Relaxed structures from a DFT study of the gas-phase insertion Al(CH3)3 + SiHCl → Al(SiHClCH3)(CH3)2

They can include metastable forms and fragments. Learned potentials proposed many of the starting structures.

A free molecule (1 Al, 3 C, 1 Cl, 10 H and 1 Si atoms, singlet), relaxed in ωB97X-D3(BJ):
16
pbc="F F F"
Al -0.702 -0.429 0.412
C -1.643 -2.137 0.467
H -0.943 -2.987 0.396
H -2.251 -2.269 1.378
H -2.325 -2.225 -0.398
C -1.126 1.038 1.63
H -0.819 2.026 1.25
H -0.595 0.884 2.587
H -2.202 1.08 1.872
C 1.773 1.536 -1.545
H 2.773 1.517 -2.003
H 1.807 2.192 -0.662
H 1.068 1.974 -2.271
Si 1.219 -0.185 -1.068
H 1.281 -1.056 -2.276
Cl 2.686 -0.957 0.231

An intermediate (1 Al, 3 C, 1 Cl, 10 H and 1 Si atoms, singlet), relaxed in ωB97X-D3(BJ):
16
pbc="F F F"
Al 0.268 -0.066 0.489
C 0.653 1.824 0.703
H -0.266 2.434 0.669
H 1.121 2.009 1.685
H 1.341 2.206 -0.068
C -0.588 -0.489 -1.559
H -1.071 0.359 -1.021
H -1.221 -1.375 -1.418
H -0.741 -0.142 -2.599
C -0.984 -1.094 1.564
H -0.661 -1.12 2.619
H -1.996 -0.655 1.548
H -1.065 -2.139 1.224
Si 1.319 -0.958 -2.045
H 1.775 0.491 -1.962
Cl 2.116 -1.286 0.173

A free molecule (1 Al, 3 C, 1 Cl, 10 H and 1 Si atoms, singlet), relaxed in ωB97X-D3(BJ):
16
pbc="F F F"
Al -0.739 -0.231 0.506
C -1.858 -1.761 0.962
H -1.472 -2.699 0.531
H -1.93 -1.896 2.055
H -2.887 -1.624 0.585
C -0.862 1.53 1.339
H 0.001 2.171 1.096
H -0.921 1.451 2.438
H -1.77 2.062 1.005
C 2.025 0.84 -1.899
H 3.063 0.478 -1.961
H 1.998 1.737 -1.262
H 1.703 1.132 -2.913
Si 0.876 -0.478 -1.241
H 1.112 -1.734 -2.005
Cl 1.659 -0.977 0.764
